| crystal | symmetry | case | method | remark | result |
|---|---|---|---|---|---|
| MgZnO2 (Pmc21) with Ga on 6.25% of the Mg sites (1.3×10²¹ cm⁻³) | - | ordered alloy, periodic array of neutral dopants, at the undoped r2SCAN lattice, no spin-orbit coupling | TASK on r2SCAN geometries | the same calculation in HSE06 missed its lab check | optical mass for E ∥ a in the rigid-band model of the undoped crystal at matched electron density 0.502 m_e; conductivity effective mass along b for the undoped host with rigid bands filled to the same electron concentration 0.531 m_e; c-axis electron conductivity mass of the pristine host under equivalent rigid-band n-type doping 0.513 m_e |
| α-cristobalite SiO2(101) with 4.9 single silanols per nm² | - | band of the rock of CH3 bonded to C (mixed with the Hf-N stretch of N bonded to two C and Hf; symmetric N-C stretch of CH2 bonded to C and N; the 5th highest in wavenumber of 7 such; one mode per cell) at the reacting site after the step O-H* + Hf(NEt2)4 → O-Hf(NEt2)3* + HNEt2, 1.6 nm² cell | DFT (PBEsol) | not checked against measurements; the product may have lower forms; rough, from few k-points | infrared band strength per cell, summed over the two in-plane axes 21 km/mol |
| zb Zn0.67Mg0.33O with 4.17% anion substitution by S | - | stress-free, one quasi-random Zn32Mg16O46S2 cell | r2SCAN+rVV10 | - | cell volume divided by the number of cation sites 23.92 Å^3 |
| Ti | P63/mmc | interstitial P, under 1 bar each of PH3 and H2, if no compound forms | DFT (r2SCAN) | not checked against measurements; beyond the dilute limit, so only a formal value | log₁₀ solubility of P (P/host atomic ratio) at 100 °C 16.9; log₁₀ solubility of P (P/host atomic ratio) at 400 °C 9.6; log₁₀ solubility of P (P/host atomic ratio) at 800 °C 6.4 |